Calculated properties

C$_{11}$H$_{17}$NO$_4$ (Cc)
functional: r²SCAN+rVV10
mean atoms-in-molecules (AIM) charge on C: 0.42 e
mean atoms-in-molecules (AIM) charge on H: 0.09 e
mean atoms-in-molecules (AIM) charge on O: -1.23 e
mean atoms-in-molecules (AIM) charge on N: -1.31 e

TlHgNbBr$_6$ (P-31c)
functional: r²SCAN+rVV10
closest Nb–Br contact distance: 2.54 Å
closest Tl–Br contact distance: 3.25 Å
closest Hg–Br contact distance: 3.31 Å